Calculated properties

According to r²SCAN on HSE06 geometries, a complex of a Zr-for-Al substitution and a Hf-for-Al substitution in w-aluminium nitride (charge +1, spin 1/2, about C1 symmetry, nucleus: N with 3 Al at 1.87 to 1.89 Å and 1 Zr at 2.10 Å, 2.1 Å from the atom with the most spin) has an e²Qq/h (¹⁴N) of -0.98 MHz and an atomic spin population (Voronoi partitioning) of 0.041 electrons.

According to harmonic transition-state theory on optB88-vdW//rev-vdW-DF2, SiH2Cl2* → SiHCl2* + H* on Cl-precovered, Si-terminated NbSi2(10-12) (9.1 Cl/nm²) (1.53 nm² cell) (remark: the same calculation in rev-vdW-DF2 missed its lab check on clean surfaces' barriers; the surface itself rearranges; the layer rearranges into a lower form than its reference; an adsorbed state may be short-lived; it may split as it lands; the layer has a lower arrangement that the search missed; counts from the reactant's rearranged layer; the top may be too high, as its layer is in a higher form than the reactant's; the search may have missed a lower arrangement of the layer; may include a further rebuilding of the surface; the barrier may be far too high, as the top wasn't joined to the reactant; no saddle, as the path falls straight to the products) has a log10 kf(200 °C) in s⁻¹ of -5.1, a log10 kf(300 °C) in s⁻¹ of -2.4 and a log10 kf(400 °C) in s⁻¹ of -0.5.

According to PBEsol, the band of the bend of OH bonded to two Al (mixed with the symmetric N-C stretch of CH3 bonded to N; rock of CH3 bonded to N; the higher in wavenumber of 2 such; one mode per cell) at the reacting site before the step O-H* + O-SiMe2(NMe2)* → (O)2SiMe2* + HNMe2 (earlier: SiMe2(NMe2)2 binds at O-H and loses NMe2 as HNMe2) on hydroxylated α-Al2O3(0001), with 15.3 bridging OH per nm² (1.4 nm² cell) (remark: not checked against measurements; rough, from few k-points) has an IR intensity per cell summed over both in-plane directions of 85 km/mol.

At the optB88-vdW//rev-vdW-DF2 level, the reaction Zr(CH3O)(CH3)* → Zr(CH3O)* + CH3* on Al-terminated D023-ZrAl3(110) (remark: this method puts whole depositions too far uphill) shows a ΔE_rxn (species adsorbed separately) of 0.25 eV.

According to transition-state theory on rev-vdW-DF2 with r²SCAN+rVV10's prefactor, a single C adatom on bare NiSi(010), in the setting Pnma, whose b is the shortest axis (remark: the same calculation in r2SCAN+rVV10 missed its lab check on barriers; the thin slab distorts; the surface is metastable, as it has a lower form; the prefactor is assumed, and may be tenfold off) has a surface-diffusion hop rate per path, second-lowest-barrier direction, 25 °C of 3.8e-16 s⁻¹, a surface-diffusion hop rate per path, second-lowest-barrier direction, 100 °C of 2.2e-10 s⁻¹, a surface-diffusion hop rate per path, second-lowest-barrier direction, 250 °C of 0.00081 s⁻¹ and a surface-diffusion hop rate per path, second-lowest-barrier direction, 400 °C of 3.6 s⁻¹.

At the PW6B95-D3(BJ)//ωB97X-D3(BJ) level, the gas-phase ligand exchange B(CH3)3 + Si(CH3)3(N(CH3)2) → B(CH3)2(N(CH3)2) + Si(CH3)4 (remark: not checked against measurements) shows an enthalpy of the singlet transition state relative to the separated reactants at 298 K of 131.5 kJ mol⁻¹.

According to HSE06 on r²SCAN geometries, an interstitial Ni atom in a-SiO2 with an OH:Si ratio of 1:6 (charge +1, Fermi level at mid-gap, mean over cells' lowest sites) (remark: not checked against measurements; the glass is a bond-switching model) has a solution energy (atomic Ni reference) of -2.54 eV.

According to r²SCAN + T-matrix and Boltzmann transport, a Li-for-Si substitution in beta-carborundum (charge -1, 2 unpaired electrons, no free-carrier scattering, 1e20 defects/cm³) (remark: this method missed its lab check on dopants that give free carriers; the defect's scattering is probably a little low; leaves out scattering by the defect's spin or reorientation; may not be converged in the phonon mesh; rough, as its electronic state depends on the k-points) has a lattice thermal conductivity at room temperature with a boundary scattering length of 20 nm of 29.0 W/(m K), a lattice thermal conductivity at room temperature with a boundary scattering length of 100 nm of 62.6 W/(m K) and a lattice thermal conductivity at room temperature with a boundary scattering length of 1000 nm of 113 W/(m K).

At the HSE06 level, a complex of O in an interstitial position and Au on a lattice site in diamond cubic elemental silicon in Fd-3m (net spin 1 μB at charge 0 and 0 μB at charge -1) (remark: such barriers missed their lab check, and real ones can be far lower) shows a classical electron trapping barrier from configuration-coordinate potential energy curves, defect charge 0 before capture of 0.22 eV, an electron capture barrier from Marcus theory (initial charge state 0) of 0.18 eV and a Marcus barrier for valence-band hole capture by the -1 charge state of 0.65 eV.

According to HSE06 on r²SCAN+rVV10 geometries, HfS2:Ta (space group P-3m1) with Ta substituting 11.1% of Hf, [Ta_Hf] = 1.7×10²¹ cm⁻³ (bulk layered crystal, periodic array of neutral dopants, at the undoped r2SCAN+rVV10 lattice, no spin-orbit coupling) (remark: not checked against measurements; its carriers are neither clearly free nor bound) has a first moment of the lowest minority-spin Ta d conduction-band level above the VBM of 2.57 eV, a low-energy edge of the first minority-spin tantalum d level in the conduction band, referenced to the valence band top of 2.53 eV, a top of the lowest spin-minority Ta d-derived band in the CB, measured from the VBM of 2.62 eV, an occupancy of the lowest-energy minority-spin Ta d-like state in the CB of 0.0 % and a tantalum share of the lowest minority-spin Ta d band in the conduction band of 44 %.

At the optB88-vdW//rev-vdW-DF2 level, Al(CH3)F2 adsorbed on Al-terminated Ni2Al3(10-11) (remark: the same calculation in rev-vdW-DF2 missed its lab check) shows a chemisorption or physisorption energy (negative if bound) of -2.43 eV and a formation energy relative to Al(s), CH4(g), HF(g) and H2(g) of -4.78 eV.

According to LAK on r²SCAN geometries, BP:O (F-43m, [O] = 1.3×10²¹ cm⁻³, 3.12% of the P sublattice) (periodic array of neutral dopants, at the undoped r2SCAN lattice, site symmetry 3m, no spin-orbit coupling) (remark: not checked against measurements) has an energy shift of the lowest minority-spin split CBM level relative to the undoped host of -0.131 eV, a spectral weight w of the lowest-lying sublevel of the minority-spin conduction-band edge of 47 %, an energy of the second-lowest minority-spin CBM-derived level relative to the undoped CBM of 0.173 eV, a spectral weight of the second-lowest CBM-derived level (minority spin) of 38 %, an energy shift with doping of the third-lowest level split from the conduction band edge (minority spin) of 0.516 eV and a minority-spin spectral weight of the third-lowest split conduction-band-edge level of 11 %.

At the ωB97M-V/SMD//B3LYP-D4 with 12 explicit outer waters plus a DLPNO-CCSD(T) correction found without them level, the reaction [Zr(OH)4(H2O)2] + C4H4O4 ⇌ [Zr(C4H2O4)(OH)2(H2O)2] + 2 H2O in aqueous solution (ligand, in any protonation state: maleate) (remark: not checked against measurements, and ωB97M-V/SMD's mean absolute error on binding constants is 2.5 log units) shows a log Keq at 25 °C of 9.0.

At the rev-vdW-DF2 level, the reaction Ru(CH2CHCHCH2)(PhEt)* → Ru(CH2CHCCH2)(PhEt)* + H* on Ru(10-15) precovered with 11.8 H per nm² (1.69 nm² cell, PhEt: ethylbenzene) shows a dTS(C-H), breaking bond of 1.71 Å, a rigid-slab imaginary frequency at the first-order saddle point, given as a positive number of 582 cm-1, a q_Bader(ads) at the TS of -0.40 e and a ZPE correction to Ea,fwd of -0.18 eV.

According to HSE06-D3(BJ)//r²SCAN+rVV10, the etch step CH2F2(g) → CH2F (on 1 O) + F (on 1 Ge) (CH2F2 breaking its C-F bond) on pristine (110) facet of rutile-phase GeO2 (1.07 nm² cell) (remark: not checked against measurements; sensitive to the slab's thickness) has an activation energy from the adsorbed state of 1.39 eV, an ETS (relative to separated reactants) of 0.76 eV, a reverse activation energy of 2.63 eV and an overall barrier height (largest energy of any state relative to any preceding state) of 1.39 eV.

According to rev-vdW-DF2//r²SCAN+rVV10, the reaction HfBr4* → HfBr4(g) at the added Hf atom (originally bonded to 6 F) on HfF4(100) + 1 HfF4 unit (1.52 nm² cell) (remark: not checked against measurements; a state may be metastable) has an energy cost of releasing the etch product from the surface into the gas phase of 1.02 eV.

At the r²SCAN-D4/SMD//B3LYP-D4 with no outer waters and a literature proton hydration energy level, the deprotonation of [Pt(C2H8N2)(H2O)2]²⁺ in water to give [Pt(C2H8N2)(OH)(H2O)]⁺ and H⁺ (ligand, in any protonation state: ethylenediamine) (remark: the same calculation in ωB97M-V/SMD missed its lab check; the method's mean absolute error on like measurements is 4.0 log units) shows a pKa value at 25 °C of 2.3.

According to r²SCAN+rVV10, the band of the umbrella of CH3 bonded to Si (3 modes per cell) at the reacting site after the step SiMe3(NMe2) → SiMe3* + NMe2* on bare Ge(100), with buckled dimers (p(2×2)) (1.3 nm² cell) (remark: the product may have lower forms) has a harmonic vibrational frequency of the band's lowest mode of 1246 cm-1 and a highest harmonic normal-mode frequency within the band of 1269 cm-1.

According to ωB97X-D3(BJ), the product complex of the gas-phase ligand exchange WH2Cp2 + TiCl4 → WHCp2Cl + TiHCl3 (singlet) has an entropy difference ΔS vs. free reactants (298 K, 1 bar) of -170.0 J/(mol K), a r_W–Ti (extra reactant–reactant bond) of 3.35 Å, a W-Ti MBO (additional reactant–reactant bond) of 0.22, a r_H–Ti (extra reactant–reactant bond) of 2.15 Å, a H-Ti MBO (additional reactant–reactant bond) of 0.16 and a Hirshfeld fragment charge (first reactant) of 0.45 e.

At the RPBE-D3//r²SCAN+rVV10 level, DMAS adsorption on bare InAs(110) (coverage 0.64 per nm², intact) (remark: the same calculation in r2SCAN+rVV10 missed its lab check) shows an E_slab+ads − E_slab − E_ads,free of -0.72 eV.

At the binary-encounter-Bethe (BEB) theory on G0W0 levels//ωB97X-D3(BJ) level, gaseous c-C4F6 (name: hexafluorocyclobutene) (remark: not checked against measurements) shows an E(σ_max) for electron-impact ionization of 112 eV.

According to RPBE on r²SCAN geometries, Ga diffusion by exchange with a vacancy in Nb4N3 in I4/mmm (on Nb's site, paired with a vacancy of Nb) (remark: not checked against measurements; activation energies built on it missed their lab check) has an Em in the (001) plane of 3.37 eV, an upper limit on the migration energy for diffusion in all three dimensions of 3.69 eV and an energy of the highest solute–vacancy exchange transition state above the lowest-energy solute–vacancy pair of 1.44 eV.

According to RPBE//rev-vdW-DF2, CH3CH(CH3)NH2 adsorbed on Al-terminated NiAl(100) (remark: the same calculation in rev-vdW-DF2 missed its lab check) has a chemisorption or physisorption energy (negative if bound) of -0.82 eV and a formation energy relative to CH4(g), NH3(g) and H2(g) of 1.74 eV.

According to RPBE//rev-vdW-DF2, SiHCl3/IrSi(011) (b < a < c setting, Si-terminated) with 19.1 Ir/nm² preadsorbed (1.57 nm² cell) (remark: the same calculation in rev-vdW-DF2 missed its lab check on clean surfaces; the surface itself rearranges; it may split as it lands) has a chemisorption or physisorption energy (negative if bound) of 0.19 eV.

According to r²SCAN on PBEsol geometries, amorphous-phase Ti36Al24N40 (melt-quenched) (remark: a learned potential made the glass) has an approximate fraction of the projected DOS at the Fermi energy on Ti atoms of 87 %, an approximate fraction of the projected DOS at the Fermi energy on Al atoms of 4 % and an approximate fraction of the projected DOS at the Fermi energy on N atoms of 9 %.

According to r²SCAN+rVV10, a surface O atom (bonded to Ti, and to Si of the adsorbate; 0.4 Å above the adsorbate-free surface's top heavy atom) beside reacted SiH2I2 (split into H2ISi (on O) and I (on Ti)) on anatase TiO2(001) hydroxylated to 4.7 terminal OH groups/nm² (coverage 0.78 per nm²) (remark: the real surface's full reconstruction is left out; other products may be lower) has a bonded O–Ti distance of 1.87 Å and a surface–adsorbate O–Si bond length of 1.61 Å.

At the HSE06 + transition-state theory with r²SCAN prefactors level, an interstitially incorporated O2 molecule in amorphous InGaZnO4 prepared by melt quenching at 3 K/ps (mean over sites beside voids) (remark: a learned potential made the glass; not checked against measurements; it may sooner change its charge at most sites; a lower hop is often missed; one hop doesn't show how mobile it is) shows a log10 of the lowest-barrier hop rate per second for O2 migration, charge 0, at 100 °C of -10.8, a log10 of the lowest-barrier hop rate per second for O2 migration, charge 0, at 250 °C of -4.3 and a log10 of the lowest-barrier hop rate per second for O2 migration, charge 0, at 400 °C of -0.6.

At the r2SCAN level, interstitial boron at the coincidence boundary between the (110) face of tetragonal WSi2 and the Ti-terminated TiN(111) surface (one solute atom per 0.71 nm², matched at 4:9 surface cells, rotated by 0.2°, TiN strained by 1.2% and 0.4%) (remark: not checked against measurements; an idealized interface, with no sites tried inside the TiN; the conductor would break within itself first) shows a ΔEFS of an interstitial solute, bulk WSi2 site to WSi2 fracture surface (negative if bound) of -2.46 eV.

At the PBEsol on HSE06 geometries level, a Re-for-Ga substitution in alpha-gallium(III) nitride (charge +2, spin 1, about C3v symmetry, nucleus: Ga with 4 N at 1.92 to 2.04 Å, 3.21 Å from the atom with the most spin, mean of 3 alike) shows a ⁶⁹Ga quadrupole coupling constant of 30.3 MHz and an atomic spin population (Voronoi partitioning) of 0.016 electrons.

At the r2SCAN level, polar orthorhombic (Pca21) Hf0.5Zr0.5O2 with Ge on 3.12% of the cation sites and Ce on 3.12% of the cation sites (stress-free, one quasi-random Hf15Zr15GeCeO64 cell, lowest unconstrained path found for polarization reversal in 32 formula units) (remark: not checked against measurements) shows a polarisation switching barrier of 27.6 meV per formula unit.

According to r²SCAN on r²SCAN+rVV10 geometries, a Xe atom (bonded to Pd of the surface) of reacted XeF2 (split into Xe (on Pd) and 2 × F (on Pd)) on clean Pd(111) surface (coverage 0.95 per nm²) (remark: other products may be lower) has a net Bader charge of the xenon atom in the ground state of 0.08 e, a Bader charge on Xe in the core-hole state, including the charge of the hole of 0.82 e and a screening electrons gained by the adsorbate with the core hole (Bader count, which overstates charge transfer) of 0.32.

At the r2SCAN level, an O atom (bonded to 2 Ga; to 3 Ga without the defect; 3.00 Å from the defect) at an O vacancy holding two H (charge +2; as one H on metal and a hydroxyl; the missing O was bonded to 3 Ga; nearest metals Ga at 1.8 Å, Ga at 1.9 Å, Ga at 2.3 Å, Ga at 3.0 Å and Ga at 3.7 Å) in Ga2O3 in the amorphous state (remark: such values missed their lab check; a learned potential made the glass) shows a ¹⁷O QCC (C_Q) of 4.54 MHz and a quadrupolar asymmetry of 0.51.